Computed values

We ran TM on La₆SSb₃Se₂ (space group C2/m, #12) and found that its computed energy band gap is 0.0 eV.